DFT results

[r2SCAN meta-GGA] MnB4 [Immm]: ΔHf = -0.23 eV per atom
[PET-OMat-S (machine-learned potential)] intermetallic WIr4Ag3 [I4/mmm, no. 139]: ΔHf = 0.30 eV per atom
[DFT (PBEsol)] RbAlS2 (rubidium aluminum sulfide) [Immm, no. 71]: ΔHf = -1.29 eV per atom
[TPSS] Hf2WRu3Si3 (hafnium tungsten ruthenium silicide) [Amm2, no. 38] (remark: doubtful: it includes the strain energy of another functional's geometry): ΔHf = -0.73 eV per atom
[HSE06 hybrid DFT] Br2I2PbRb2 [I4/mmm, no. 139]: ΔHf = -1.43 eV per atom
[r2SCAN meta-GGA] Au4Zn4Ge [I4/mmm]: ΔHf = -0.03 eV per atom
[HSE06 hybrid DFT] InScGe2O7 [C2] (remark: doubtful: it includes the strain energy of another functional's geometry): ΔHf = -2.23 eV per atom
[PET-OMat-S (machine-learned potential)] intermetallic AuCu4In [Cmmm, no. 65]: ΔHf = -0.02 eV per atom
[PET-MAD-S 1.6 (machine-learned potential)] AgTaF6 (silver hexafluorotantalate) [P42/mcm, no. 132]: ΔHf = -2.98 eV per atom
[DFT (PBEsol)] intermetallic ScRhSn [Pnma, no. 62]: ΔHf = -0.83 eV per atom
[PET-MAD-S 1.6 (machine-learned potential)] Al2BN4Sc [R3m, no. 160]: ΔHf = -1.25 eV per atom
[OFR2] CsNa2Sb [Fm-3m]: ΔHf = -0.45 eV per atom